formula & symmetry & case & functional & remark & result \\
\hline
a-InGaZnO$_{4}$ (cooling rate 3 K/ps) & - & In atom (neighbours O at 2.12, 2.17, 2.20, 2.22, 2.23 and 2.29 Å; nearest metal Ga at 3.03 Å; 4.52 Å from the defect) at an O vacancy with one H 2.8 Å away (charge 0; as H on metal; the missing O was bonded to 1 Ga and 3 Zn; the metals nearest to the vacant site are Zn at 1.9 Å, In at 2.2 Å, Zn at 2.6 Å, Zn at 2.7 Å and Zn at 3.1 Å) & HSE06 on r2SCAN geometries & a learned potential made the glass; it may ionize in a larger cell; this form is never the stable one in HSE06 & s-projected atomic spin population (PAW sphere) 0.004 electrons; atomic p spin population (PAW sphere) 0.000 electrons; d component of the site-projected spin magnetisation (PAW sphere) 0.000 electrons \\
rutile SnO2 & P42/mnm & Ag on Sn's site, net spin 1 μB at charge 0 and 2 μB at charge -1 & HSE06 & such values missed their lab check & E$_{rel}$ (q = 0, from the q = -1 geometry) 0.79 eV; Huang–Rhys factor S for relaxation in charge state 0 from the geometry of charge state -1 15; accepting-mode phonon energy ħΩ for charge state 0, along the 0/-1 configuration coordinate 46 meV; E$_{rel}$ (q = -1, from the q = 0 geometry) 0.90 eV; Huang–Rhys factor S for relaxation in charge state -1 from the geometry of charge state 0 17; accepting-mode phonon energy ħΩ for charge state -1, along the 0/-1 configuration coordinate 46 meV \\
a-InGaZnO (In:Ga:Zn = 1:2:1) & - & O atom (bonded to 1 In, 1 Ga and 1 Zn at 1.81 to 2.06 Å), quenched sample no. 5, free of defects & r2SCAN & such values missed their lab check; a learned potential made the glass & C_Q (e²qQ/h) of ¹⁷O 5.26 MHz; asymmetry η$_{Q}$ of the quadrupole coupling tensor 0.86 \\
a-InGaZnO (In:Ga:Zn = 1:4:1) & - & In atom (bonded to 6 O; 2.63 Å from the defect) at interstitial H (charge +1; as a hydroxyl; nearest metals Zn at 2.5 Å, Ga at 2.6 Å, In at 2.6 Å, Ga at 2.8 Å and Ga at 2.8 Å) & LAK on r2SCAN geometries & such values missed their lab check, which had only other elements; a learned potential made the glass; includes a lasting rearrangement of the glass & ¹¹⁵In quadrupole coupling C_Q (eQV_zz/h) 355 MHz \\
gaseous PH2(SiH3) & - & name: (silyl)phosphine & G0W0@ωB97X-D3(BJ)//ωB97X-D3(BJ) & - & binding energy of the occupied level numbered 1 from the HOMO, degenerate sets counted once 10.0 eV; binding energy of the occupied level numbered 2 from the HOMO, degenerate sets counted once 11.8 eV; binding energy of the occupied level numbered 3 from the HOMO, degenerate sets counted once 12.6 eV; binding energy of the occupied level numbered 4 from the HOMO, degenerate sets counted once 13.1 eV; binding energy of the occupied level numbered 5 from the HOMO, degenerate sets counted once 14.0 eV; binding energy of the occupied level numbered 6 from the HOMO, degenerate sets counted once 17.7 eV \\
hexagonal AlN (layered, basal planes fixed flat) with 6.25% Ca cation-site occupancy and a compensating N-site vacancy fraction of 2.08% & - & relaxed lattice parameters and positions (zero stress), one Al$_{45}$Ca$_{3}$N$_{47}$ SQS, no configurational averaging & r2SCAN+rVV10 & - & mean Bader charge on Al atoms 2.52 e; mean Bader charge on Ca atoms 1.38 e; mean Bader charge on N atoms -2.50 e \\
bare Mo(110) & - & one impact of a neutral 75 eV Ar atom, incident along the normal, aimed at a point 0.1 Å from the highest Mo atom, on a line that passes 0.10 Å from Mo at the top and 1.47 Å from Mo 2.1 Å below the top, slab at 0 K & r2SCAN & not checked against measurements; a longer run might end differently; not converged with the k-mesh; one trajectory, not a mean & E(relaxed slab) + E(departed species at rest) − E(initial slab) − E(free projectile) 2.99 eV \\
F⁻-mediated Si–Si scission of SiF$_{3}$-Si(SiH$_{3}$)$_{2}$GeH$_{3}$ (a cluster representing SiGe) in aqueous medium & - & 3 extra explicit H2O, [etchant] = 1 M, associative pathway & ωB97M-V/C-PCM//B3LYP-D4 & this method missed its lab check; the change with temperature is unreliable; the vibrations don't confirm a saddle & log10 of the Eyring rate constant per bond (s⁻¹) at 80 °C and 1 M etchant 6.3 \\
the gas-phase ion-pair formation e⁻ + NbF4(NHtBu) → NbF4⁻ + NHtBu⁺ (rearranged) + e⁻ & - & - & r2SCAN-D4//ωB97X-D3(BJ) & not checked against measurements & thermodynamic threshold (T = 0 K) 7.03 eV \\
amorphous In-Ga-O with In:Ga = 1:1 & - & O atom (bonded to 2 In and 2 Ga; 3.71 Å from the defect) at an O vacancy holding one H (charge +1; as H on metal; the missing O was bonded to 3 In and 1 Ga; nearest metals Ga at 1.9 Å, In at 2.3 Å, In at 2.6 Å, In at 2.7 Å and Ga at 3.6 Å) & r2SCAN & not checked against measurements; a learned potential made the glass; without the cell's charged background, about 0.2 eV higher per unit of positive charge; with the core hole its sign may differ & initial-state ΔBE(O 1s) vs. the O mean in the defect-free film 0.69 eV; initial-state oxygen 1s core-electron binding energy minus that of the same atom without the defect 0.13 eV \\
titanium diboride & #191 & scandium diffusing by the vacancy mechanism, substitutional on the Ti site, paired with V_Ti & RPBE on r2SCAN geometries & not checked against measurements; may not be converged with the cell's size & solute–vacancy binding enthalpy at 0 K (positive when the pair is bound) -0.11 eV \\
SiBrI$_{3}$* → SiI$_{3}$* + Br* on Si-terminated HfSi(210) (b < c < a) & - & - & rev-vdW-DF2 & this method missed its lab check; it probably has a faster way to split; a reactant or product has no intact minimum & transition-state energy relative to the gas-phase reactant -3.28 eV \\
Ir(111) + 1/4 ML O (fcc hollows, 2×2) & - & band of the C-H stretch of CH bonded to two C, Ir and Pt (mixed with the symmetric C-H stretch of CH3 bonded to Pt; one mode per cell) at the reacting site after the step Pt(MeCp)Me3 → C9H15Pt* + H* (Pt(MeCp)Me3 dissociates at a C-H bond of the ring's methyl), slab model with a cell area of 1.0 nm² & PBEsol & not checked against measurements; the product may have lower forms & out-of-plane IR intensity per cell 1.7 km/mol \\
substitutional Zn (Si site) at the (011) twin boundary of NiSi in the MnP structure & - & solute concentration per unit boundary area: 1.51 nm⁻² & r2SCAN + Landauer transport & this method missed its lab check on pure metals' clean boundaries; the solute hardly binds there; the solute's site lies off the boundary plane; may not be converged & RA_doped − RA_clean 0.44 fΩ m²; Sharvin-corrected specific resistance 2.28 fΩ m²; average electron reflection coefficient 56.2 %; Landauer conductance per unit area 0.2464 ×10¹⁵ S/m² \\
third transition state in the aqueous cleavage of the Si-H bond of Si(OSiH3)3-H (a cluster model of silicon's native oxide) by OH⁻ & - & 3 further explicit waters, etchant at 1 mol/L, associative path; at this point: H transfer & B3LYP-D4/C-PCM & - & Si–H(leaving group) distance 3.381 Å; imaginary frequency magnitude 711 cm^-1 \\
V_Si near the SiO$_{2}$/4H-SiC(1$\bar{1}$00) interface & - & 1.1 Å from interface 2 inside the 4H-SiC, coordinated by 3 C and 1 O & TASK & one site in one model; a metastable level in HSE06; includes a wider rearrangement of the stack; its rebonding leaves an atom further out short of a bond; a broken-symmetry spin state; the same calculation in HSE06 missed its lab check & defect level (-1/-2) above E$_{V}$ of 4H-SiC 1.89 eV \\
h-BN & P63/mmc & N on B's site, at the measured lattice, charge -1, spin 1/2, about Cs symmetry, nucleus: B with 3 N at 1.45 to 1.48 Å, 2.5 Å from the atom with the most spin, mean of 2 alike & HSE06 & a lower, rearranged state exists; in a test radical the isotropic part was over 25% off the all-electron value & principal ¹¹B hyperfine coupling constant of smallest magnitude 7.02 MHz; principal ¹¹B hyperfine coupling constant with the second-largest absolute value 9.46 MHz; principal ¹¹B hyperfine coupling constant with the largest absolute value 14.5 MHz; core polarisation term of the ¹¹B isotropic HFCC -2.92 MHz \\
wurtzite aluminum nitride & #186 & aluminum monovacancy adjacent to a scandium atom occupying an aluminum lattice site, charge 0, spin 3/2, about Cs symmetry, nucleus: N with 2 Al at 1.83 Å and 1 Sc at 2.00 Å, 3.23 Å from the atom with the most spin & PBEsol on HSE06 geometries & - & a$_{iso}$(¹⁴N) 7.96 MHz; axial part b of the ¹⁴N hyperfine interaction (A∥ = a$_{iso}$ + 2b) 6.52 MHz; ¹⁴N quadrupole coupling constant e²qQ/h 3.52 MHz; net unpaired spin inside the atomic Voronoi polyhedron 0.465 electrons \\
gold & #225 & gold vacancy adjacent to a carbon interstitial & r2SCAN & not checked against measurements & relative formation energy of C (most stable site = 0) 0.28 eV \\
a-InGaZnO (In:Ga:Zn = 4:1:1) & - & Zn atom (bonded to 4 O; 2.95 Å from the defect) at an O vacancy with one H 3.2 Å away (charge -1; as H on metal; the missing O was bonded to 2 In, 1 Ga and 1 Zn; the metals nearest to the vacant site are Ga at 1.5 Å, In at 1.9 Å, In at 2.1 Å, Ga at 3.7 Å and In at 3.8 Å) & r2SCAN & such values missed their lab check; a learned potential made the glass; it may ionize in a larger cell; metals trap two of the electrons, and in HSE06 such forms are almost never as stable as charge +1; includes a lasting rearrangement of the glass; the sign means little, as η is near 1 & ⁶⁷Zn NMR quadrupolar coupling parameter C_Q -17.5 MHz; asymmetry η$_{Q}$ of the quadrupole coupling tensor 0.94 \\
alpha-alumina & #167 & copper interstitial adjacent to a nitrogen atom occupying an oxygen lattice site, charge +3, spin 3/2, about C1 symmetry, nucleus: O with 4 Al at 1.90 to 2.12 Å and 1 Cu at 1.91 Å, 2.73 Å from the atom with the most spin & r2SCAN on HSE06 geometries & - & oxygen-17 quadrupole coupling constant (QCC) -3.51 MHz; net unpaired spin inside the atomic Voronoi polyhedron 0.175 electrons \\
zirconium diboride & #191 & AlB$_{2}$-type crystal, [0001] tensile test, cell otherwise free to relax & r2SCAN & - & volume change at 1% tensile strain 0.6 %; volume change at 2.5% tensile strain 1.6 %; volume change at 5% tensile strain 3.2 %; volume change at 7.5% tensile strain 4.9 %; volume change at 10% tensile strain 6.6 %; volume change at 12.5% tensile strain 8.4 % \\
ordered Hf$_{0.5}$Zr$_{0.5}$O$_{2}$ & #7 & gold atom occupying a hafnium lattice site, overall spin moment 1 μB when the defect charge is -2, 0 μB when it is -3 & DD-r2SCAN & it has rearranged away from the named sites; the host also self-traps holes; such values missed their lab check & E$_{em}$^vert (h⁺ capture, initial q = -3) 1.95 eV; vertical photoionization energy for hole emission from charge state -2 5.18 eV \\
bimolecular gas-phase abstraction step CF$_{3}$ + AlH(CH$_{3}$)$_{2}$ → CHF$_{3}$ + Al(CH$_{3}$)$_{2}$ & - & - & ωB97M-V//ωB97X-D3(BJ) & - & ratio of the Eckart tunneling-corrected to the uncorrected rate constant for the highest TS at 100 °C 1.2; ratio of the Eckart tunneling-corrected to the uncorrected rate constant for the highest TS at 200 °C 1.1; ratio of the Eckart tunneling-corrected to the uncorrected rate constant for the highest TS at 300 °C 1.1; ratio of the Eckart tunneling-corrected to the uncorrected rate constant for the highest TS at 400 °C 1 \\
amorphous Ga2O3 & - & O atom (neighbours Ga at 1.85 Å (which has 4 O), Ga at 1.87 Å (4 O), Ga at 1.95 Å (5 O); 3.12 Å from the defect) at an O vacancy (charge 0; the missing O was bonded to 3 Ga; nearest metals Ga at 1.6 Å, Ga at 1.7 Å, Ga at 1.8 Å, Ga at 3.2 Å and Ga at 3.4 Å) & r2SCAN & not checked against measurements; a learned potential made the glass; with the core hole its sign may differ & initial-state ΔBE(O 1s) vs. the O mean in the defect-free film 0.04 eV; initial-state oxygen 1s core-electron binding energy minus that of the same atom without the defect 0.25 eV \\
the gas-phase abstraction Cu(iPr-amd) + Cl → Cu(CH3CH(CH3)NC(CH2)NCH(CH3)CH3) + HCl & - & iPr-amd: N,N'-diisopropylacetamidinate & transition-state theory with Eckart tunneling on PW6B95-D3(BJ)//ωB97X-D3(BJ) & not checked against measurements; a lower saddle may exist; the pair may be trapped as a complex & log10 rate constant (cm3 molecule-1 s-1, 100 °C, high-P limit) -9.4; log10 rate constant (cm3 molecule-1 s-1, 200 °C, high-P limit) -9.5; log10 rate constant (cm3 molecule-1 s-1, 300 °C, high-P limit) -9.7; log10 rate constant (cm3 molecule-1 s-1, 400 °C, high-P limit) -9.8 \\
the reaction Al(acac)(CH3)* → Al(acac)* + CH3* on Pt(111) & - & acac: acetylacetonate & harmonic transition-state theory on rev-vdW-DF2 & this method missed its lab check on barriers & log10 k$_{f}$(200 °C) in s⁻¹ 11.6; log10 k$_{f}$(300 °C) in s⁻¹ 11.8; log10 k$_{f}$(400 °C) in s⁻¹ 12.0; log10 of the backward rate constant in site⁻¹ s⁻¹ at 300 °C and unit coverages 8.1 \\
boundary diffusion of Re in fcc Rh along the Σ11 (113)[1$\bar{1}$0] symmetric tilt boundary & - & - & PBEsol & the same calculation in r2SCAN missed its lab check & total activation energy for diffusion along [1$\bar{1}$0] 3.05 eV; total activation energy for diffusion along [33$\bar{2}$] 4.19 eV \\
Si-rich a-SiN:H (13% H) containing one added Cu atom & - & +1 charge state, average over supercells & DD-PBE0 on r2SCAN geometries & not checked against measurements; the glass is a bond-switching model; a lower path may be missing & ΔE‡ for 10 Å migration from the lowest-energy site 1.67 eV \\
zinc-blende silicon carbide & - & magnesium atom occupying a silicon lattice site, 3C polytype, charge 0, spin 1, about C3v symmetry, nucleus: Si with 4 C at 1.89 Å, 3.43 Å from the atom with the most spin, mean of 3 alike & r2SCAN on HSE06 geometries & - & net unpaired spin inside the atomic Voronoi polyhedron -0.001 electrons \\
2H-MoSe$_{2}$ (space group P63/mmc) with I replacing 2.08% of the Se atoms (6.7×10²⁰ cm⁻³) & - & bulk layered structure, periodically repeated neutral impurities, r2SCAN+rVV10 lattice of the pure host, spin-orbit coupling not included & r2SCAN on r2SCAN+rVV10 geometries & the same calculation in HSE06 missed its lab check & calculated doping-induced band gap change between the host-like band edges -0.061 eV \\
V_S–F complex near the a-HfO$_{2}$/1L-WS$_{2}$ interface & - & z = 1.5 Å into the WS$_{2}$ monolayer, with z = 0 at interface 1 & TASK & one site in one model; the same calculation in HSE06 missed its lab check & trap level E$_{t}$(+1/0) measured from E$_{V}$ of the WS$_{2}$ monolayer 1.26 eV \\